When Ti5SnTe3 (Cm) is calculated with DFT-PBEsol, the magnetic moment per atom is 0.00 μB/atom.
When tetragonal MgMn2SbN (#123) is calculated with DFT (r2SCAN), the maximum atomic magnetic moment μ_max is 3.69 Bohr magnetons, the saturation magnetization is 0.00 T, the magnitude of the spin polarisation P at the Fermi energy is 0.00 % and the energy gain of the FM state over the most stable alternative spin configuration is -315 meV per magnetic atom.
When orthorhombic titanium ruthenium oxide Ti2RuO6 (#31) is calculated with r2SCAN+U, the calculated minimum direct band gap is 0.31 eV.
When ZrTiAs2 (P63mc) is calculated with DFT (r2SCAN), the magnetic moment per atom is 0.00 μB/atom.
When monoclinic sodium cadmium rhenium oxide Na5Cd4ReO10 (#12) (start: HSE06) is calculated with GW (G0W0 from HSE06), the calculated band gap is 3.00 eV.
When orthorhombic Th3AuAsSe (#44) is calculated with r2SCAN+rVV10, the magnetic moment per atom is 0.00 μB/atom.
We ran a learned potential, at 300 K with vibrations, on a structure that the potential relaxed and DFT didn't on monoclinic magnesium rhenium nitride MgReN3 (#9) and found that its V(300 K) from an ML potential including phonons is 17.18 Å^3/atom.
When monoclinic Zr4Sb2O13 (#15) is calculated with hybrid DFT (HSE06), the calculated band gap is 3.87 eV.